Simulation summary

According to PET-OMat-S (machine-learned potential), WTaN [R3m] (1 + 1 superlattice) has a volume of 12.8 Å³ per atom.
According to GW (G0W0@PBE), GaAlAsP [Pmm2] (2 + 2 superlattice) has a calculated band gap of 2.07 eV.
At the r²SCAN level, AgNbO3 [R-3c] shows a formation energy of -2.12 eV per atom.
According to DFT-LDA, a two-dimensional (2D) nanosheet of CdI₂ (two layers, parallel, I over a deeper I) has a binding energy of the two layers of 0.156 J/m².